Simulation summary

| Compound | Symmetry | Case | Theory | Energy difference ΔE with respect to the Fmmm arrangement having 75% dissimilar-atom pairs [meV/atom] |
|---|---|---|---|---|
| Nb3V3Fe2 | Fmmm | Fmmm chemical order, 50% hetero-pairs | RPA@r2SCAN | -13.29 |